Simulation summary

crystal	case	method	remark	result
a-InGaZnO₄ (low density, 5.24 g/cc)	O atom (bonded to 1 In and 2 Ga; 2.76 Å from the defect) at interstitial H (charge -1; as a hydroxyl; nearest metals Zn at 2.7 Å, In at 2.7 Å, Ga at 3.0 Å, Ga at 3.1 Å and In at 3.2 Å)	LAK on r2SCAN geometries	such values missed their lab check; a learned potential made the glass; metals trap two of the electrons, and in HSE06 such forms are almost never as stable as charge +1; includes a lasting rearrangement of the glass	C_Q (e²qQ/h) of ¹⁷O 3.82 MHz
amorphous In-Ga-Zn-O (In:Ga:Zn = 2:1:2)	O atom (bonded to 3 In; 3.28 Å from the defect) at an O vacancy (charge +2; the missing O was bonded to 3 In and 1 Zn; nearest metals In at 2.1 Å, Zn at 2.1 Å, In at 2.3 Å, In at 2.7 Å and In at 3.3 Å)	DFT-r2SCAN	such values missed their lab check; a learned potential made the glass	C_Q (e²qQ/h) of ¹⁷O 6.07 MHz; asymmetry parameter of the nuclear quadrupole interaction 0.40